At the DFT (r2SCAN) level, Sc2B2N in R-3m shows an incompressibility of 199 GPa.

According to DFT (r2SCAN), Ti2Tc2C3 in C2/m has an incompressibility of 215 GPa.

According to r2SCAN+U, BaMn2VO4(AsO4) in I-42d has an incompressibility of 88 GPa.

According to DFT (r2SCAN), Sc2NiOs3 in R-3m has an incompressibility of 225 GPa.

According to DFT (r2SCAN), Hf3Ti2TaN6 in C2/m has an incompressibility of 289 GPa.

At the DFT (PBEsol) level, SrAg4Au in P-6m2 shows an incompressibility of 85 GPa.

At the r2SCAN+U level, Pb2LaMo3O12 in P-1 shows an incompressibility of 75 GPa.

According to DFT (r2SCAN), Ti7Si4N13 in R-3m has an incompressibility of 122 GPa.